Within rSCAN, orthorhombic AgW (Pmma) (remark: doubtful: it includes the strain energy of another functional's geometry) is found to have an E<sub>f</sub> of 0.71 eV/atom. monoclinic Hg<sub>3</sub>S<sub>2</sub>Se (C2) was studied in PBE+D3(BJ), where its E<sub>f</sub> equals -0.21 eV/atom. Hg2SSe (Cm) was studied in SevenNet-0 (machine-learned potential), where its E<sub>f</sub> equals -0.17 eV/atom. Within PET-MAD-S 1.6 (machine-learned potential), rhombohedral Ga<sub>5</sub>AsSb<sub>4</sub> (R3m) is found to have an E<sub>f</sub> of -0.26 eV/atom. Within SCAN, rhombohedral CrTiC (R3m) is found to have an E<sub>f</sub> of -0.37 eV/atom. When SiO2 (alpha quartz, P3121) is measured, the formation enthalpy is -910.94 kJ/mol, or -3.1471 eV/atom. Within DFT (PBE), SiO2 (Pna21) is found to have an E<sub>f</sub> of -2.81 eV/atom. Sn2Pb5Si (P3m1) was studied in RPBE (remark: doubtful: it includes the strain energy of another functional's geometry), where its E<sub>f</sub> equals 0.27 eV/atom. Within rev-vdW-DF2, orthorhombic InScN<sub>2</sub> (Amm2) is found to have an E<sub>f</sub> of -0.96 eV/atom.